Al3GaP4S12Se4 [P1], +1% biaxial strain in the (001) plane, other dimensions held by PBEsol -> electron effective mass 0.76 m0
YTiAu6 [P1], P1 order with 50% unlike pairs by HSE06 (remark: doubtful: it includes the strain energy of another functional's geometry) -> relative energy vs. Pmm2 ordering 5.732 meV atom⁻¹
CoCuYP2 [I-4m2] by PET-OMat-S (machine-learned potential) -> Voigt–Reuss–Hill shear modulus 68.41 GPa, Young's modulus E in the Hill approximation 174.4 GPa, single-crystal elastic constant C11 236.9 GPa, single-crystal elastic constant C12 59.96 GPa, single-crystal elastic constant C13 94.09 GPa, single-crystal elastic constant C33 190.5 GPa
ZnHgSSe [P6_3mc] by PBE0 -> calculated smallest direct gap 1.874 eV
HfTiSi4C6 [Cm] by PBEsol -> ΔH_f -0.1 eV atom⁻¹
Ga3InPSb3 [Amm2], -3% biaxial strain in the (100) plane by TASK -> strong-absorption onset (α = 10 μm⁻¹) 2.154 eV, reflectance at 589 nm 35.58 %, 589 nm refractive index 3.912, 193 nm refractive index 1.422, extinction coefficient k at 193 nm 2.639
1T-PtSe2 [P-3m1] by r²SCAN+D3(BJ) -> a 3.733 Å, unit-cell parameter c 5.205 Å, ρ 9.334 g cm⁻³, mean nearest-neighbor separation 2.514 Å, shortest Se–X distance (X in the first shell) 2.514 Å, maximum first-shell Se–neighbour separation r_max 2.514 Å [measured: a = 3.724, c = 5.062 Å (trigonal, C6), density = 9.53 g/cm³]
InPtMn2 [F-43m] by SOGGA -> atomic volume 15 A^3/atom
chalcopyrite SnMgSb2 by PBEsol -> bulk modulus 39 GPa
Co16FeMn [C2/m] by HISS -> calculated electronic band gap 0.0 eV
AlInSc3N5 [R3m] by HSE06 -> calculated smallest direct gap 2.842 eV
Bi3As5Te6 [Pm], +1% biaxial strain in the (001) plane by r²SCAN -> atomic volume 31 A^3/atom